Simulation summary

We ran PET-OMat-S (machine-learned potential) on AlCo₃WTi₂Ge₂ (space group Pm, #6) (remark: doubtful: the cell and its end members may not have kept one structure) and found that its mixing energy relative to Ti₂WCo₃Ge₃ and Ti₂WCo₃Al₃ in the Amm2 structure is 17.18 meV per atom.